1. the aqueous cleavage of the Ti-O bond of Ti(OH)2F-OTi(OH)3 (a cluster model of TiO2) by HF2⁻, 3 further explicit waters, etchant at 1 mol/L, a path on which the metal first binds the new group: r2SCAN-D4/SMD//B3LYP-D4 (remark: this method missed its lab check; the change with temperature is unreliable; the metal has fewer neighbors than in many solids, so may react far more easily than its film; the metal may hold too few waters; ωB97M-V's barriers on metals are below measured ones; forms with a further bridge, which can be much lower, were left out) log10 k (Eyring, per bond, k in s⁻¹, 80 °C, 1 M etchant) 4.1
2. aqueous HF attack breaking the Si-O bond at Si(CH3)2-O in the low-κ organosilicate ring model Si(CH3)2O(SiH2O)3, with 3 extra explicit water molecules and 1 M etchant, via an associative route: LC-ωPBE-D3(BJ)/SMD//B3LYP-D4 (remark: this method missed its lab check; the change with temperature is unreliable) log10 k (Eyring, per bond, k in s⁻¹, 80 °C, 1 M etchant) -3.4
3. aqueous oxidation of the Si-Si bond of Si(OSiH3)(SiH3)(OH)-SiH3 (a cluster model of silicon with oxygen) by peracetic acid, 3 additional explicit water molecules, 1 M etchant, stepwise oxidation: ωB97M-V/SMD//B3LYP-D4 (remark: this method missed its lab check) log10 k (Eyring, per bond, k in s⁻¹, 25 °C, 1 M etchant) -1.2, Eyring log(k2/M⁻¹ s⁻¹) per bond at 25 °C and infinite dilution -1.2
4. Zn-Te bond breaking by H3PO4(aq) in ZnTe modeled as a Zn(OH)(H2O)2-TeH cluster, 3 extra explicit H2O, [etchant] = 1 M, incoming ligand coordinates to the metal first: r2SCAN-D4/SMD//B3LYP-D4 (remark: this method missed its lab check; the change with temperature is unreliable; the metal has fewer neighbors than in many solids, so may react far more easily than its film; the metal may hold too few waters; ωB97M-V's barriers on metals are below measured ones) log10 k (Eyring, per bond, k in s⁻¹, 80 °C, 1 M etchant) 6.0, log10 k (Eyring, per bond, k in s⁻¹, 160 °C, 1 M etchant) 7.2
5. Si-O bond breaking by HF(aq) in SiO2 modeled as a Si(OH)3-OSi(OH)3 cluster, with 6 extra explicit water molecules and 1 M etchant, via an associative route: PBE0-D3(BJ)/SMD//B3LYP-D4 (remark: this method missed its lab check; the change with temperature is unreliable) log10 k (Eyring, per bond, k in s⁻¹, 80 °C, 1 M etchant) 4.5
6. aqueous-phase Si–Ge bond scission by HF + H3O⁺ in the SiGe model cluster Si(GeH3)2(OH)-GeH3, 3 additional explicit water molecules, 1 M preassociated etchant, associative pathway: LC-ωPBE-D3(BJ)/SMD//B3LYP-D4 (remark: this method missed its lab check; the change with temperature is unreliable; ωB97M-V's barriers for Ge and SiGe are far above those from measured etch rates) log10 of the Eyring rate constant per bond (s⁻¹) at 80 °C and 1 M preassociated etchant -7.7
7. the aqueous cleavage of the Si-C bond of Si(CH3)(OH)2-CH3 (a cluster model of a low-k organosilicate) by OH⁻, 3 further explicit waters, etchant at 1 mol/L, associative path: r2SCAN-D4/SMD//B3LYP-D4 (remark: this method missed its lab check; the change with temperature is unreliable; B3LYP-D4 and ωB97M-V disagree, so the saddle may be misplaced) log10 k (Eyring, per bond, k in s⁻¹, 80 °C, 1 M etchant) -8.2
8. aqueous oxidation of the Si-Si bond of SiF3-SiH2BH3⁻ (a cluster model of boron-doped silicon) by HO2⁻, 3 additional explicit water molecules, 1 M etchant, stepwise oxidation: PBE0-D3(BJ)/SMD//B3LYP-D4 (remark: this method missed its lab check; the change with temperature is unreliable; continuum solvation is poor at so high a charge) log10 k (Eyring, per bond, k in s⁻¹, 80 °C, 1 M etchant) 7.1
9. the aqueous cleavage of the Si-N bond of Si(OH)3-NHSi(OH)3 (a cluster model of silicon nitride) by water (helped by NH3), 3 further explicit waters, etchant at 1 mol/L, associative path: ωB97M-V/C-PCM//B3LYP-D4 (remark: this method missed its lab check; the change with temperature is unreliable; ωB97M-V's Si-N barriers are far below those from measured etch rates) log10 k (Eyring, per bond, k in s⁻¹, 80 °C, 1 M etchant) 0.9
10. H2SO5-mediated oxidation of the silicon model compound SiH2(SiH3)–H at the Si–H bond in aqueous solution, 3 extra explicit H2O, preassociated etchant at 1 mol/L, concerted oxidation: LC-ωPBE-D3(BJ)/SMD//B3LYP-D4 (remark: this method missed its lab check; the change with temperature is unreliable; B3LYP-D4 and ωB97M-V disagree, so the saddle may be misplaced) log10 of the Eyring rate constant per bond (s⁻¹) at 80 °C and 1 M preassociated etchant -12.2, log10 of the Eyring rate constant per bond (s⁻¹) at 130 °C and 1 M preassociated etchant -9.9
11. the aqueous cleavage of the Si-Si bond of SiH(OSiH3)(SiH3)-SiH3 (a cluster model of silicon's native oxide) by acid hydrolysis with H3O⁺, 3 further explicit waters, etchant at 1 mol/L, direct path with no adduct: ωB97M-V/C-PCM//B3LYP-D4 (remark: this method missed its lab check; the change with temperature is unreliable; probably too high, as the hydronium must stay beside the bond) log10 k (Eyring, per bond, k in s⁻¹, 80 °C, 1 M etchant) -14.9, log10 k (Eyring, per bond, k in s⁻¹, 160 °C, 1 M etchant) -11.7
12. oxalic-acid wet-etch step cleaving the Al-N bond of Al(OH)2(H2O)-NHAl(OH)2(H2O), a cluster representing AlN, in water, 3 extra explicit H2O, [etchant] = 1 M, incoming ligand coordinates to the metal first: PBE0-D3(BJ)/SMD//B3LYP-D4 (remark: this method missed its lab check; the change with temperature is unreliable; the metal has fewer neighbors than in many solids, so may react far more easily than its film; the metal may hold too few waters; ωB97M-V's barriers on metals are below measured ones; forms with a further bridge, which can be much lower, were left out) log10 k (Eyring, per bond, k in s⁻¹, 80 °C, 1 M etchant) 1.6